Formula  Case  Functional  Remark  Oxygen K-edge photoabsorption cross section at peak 1 of 2 [Mb]  Cross section at the 2nd of 2 maxima in the O K-edge NEXAFS [Mb]
glassy InGaZnO4  O atom (neighbours Ga at 1.90 Å (which has 4 O), Ga at 2.00 Å (5 O), In at 2.11 Å (5 O), Zn at 2.25 Å (5 O)), undefected host, quenched structure no. 3, broadening width 1 eV, energies corrected to reproduce the experimental peak in ZnO  r2SCAN with a full core hole  not checked against measurements; a learned potential made the glass  1.24  0.89